{"compound": "ScPdPtZn", "space_group": "I-4m2, #119", "method": "r²SCAN", "single-crystal elastic constant C11 [GPa]": 197, "single-crystal elastic constant C12 [GPa]": 129, "single-crystal elastic constant C13 [GPa]": 137, "single-crystal elastic constant C33 [GPa]": 205, "single-crystal elastic constant C44 [GPa]": 77.4, "single-crystal elastic constant C66 [GPa]": 92.0}
{"compound": "CaZrPt2Ga2", "space_group": "P-3m1, #164", "method": "r²SCAN", "heat of formation [eV per atom]": -1.00}